compound  space group  system  observed  method  result
As1 Lu1 O1 Zn1  R-3m, no. 166  -  -  MACE-MPA-0 (machine-learned potential)  shear modulus (Hill average) 41.45 GPa; Young's modulus (Hill average) 109.4 GPa; elastic constant C11 151.6 GPa; elastic constant C12 75.86 GPa; elastic constant C13 76.22 GPa; elastic constant C33 154.0 GPa
Ca1 Ge1 Pt1 Si2  I4mm, no. 107  using the CaNiGeSi₂ cell parameters  -  PBEsol  theoretical band gap 0.00 eV
sphalerite-type cadmium(II) selenide  -  +3% (111) biaxial strain  unstrained CdSe (sphalerite, F-43m): band gap = 1.7 eV (300 K, direct)  HSE06  theoretical smallest direct gap 1.277 eV
AcCuOTe  P4/nmm  -1% biaxial strain in the (001) plane  -  MACE-MPA-0 (machine-learned potential)  volume 21.7 Å³ per atom
Na3TeF  Pm-3m  +1.2% uniaxial strain along [111]  -  PBEsol  energy relative to the unstrained cell 0.466 meV/atom; uniaxial stress, positive in tension 0.610 GPa
Al1 Ga1 N3 Sc1  P6₃mc, no. 186  -  -  PET-MAD-S 1.6 (machine-learned potential)  elastic constant C44 60.74 GPa; Poisson's ratio (Hill average) 0.306; longitudinal speed of sound in a polycrystal 8.096 km/s; transverse speed of sound in a polycrystal 4.282 km/s; elastic Debye temperature 621.8 K
Y2ZnIn  Fm-3m  +1.5% biaxial strain in the (110) plane  -  HSE06  lowest optical phonon at the zone centre (negative if imaginary) 103.2 cm⁻¹
MAX-phase Ta₂GaC  -  -  -  revTPSS  formation energy -0.63 eV per atom